crystal	system	method	interatomic separation r(Ca-O) for the 4 O atoms closest to Ca [Å]	spring constant along the Ca–O axis for each of the 4 nearest O atoms [eV/Å²]	interatomic distance r between Ca and its 5th–6th closest O atoms [Å]	bond-stretching force constant k between Ca and its 5th through 6th closest O atoms [eV/Å²]
bixbyite indium sesquioxide	point defect Ca(In), In site with C2 symmetry, charge state +1	PBEsol	2.24	4.8	2.27	3.7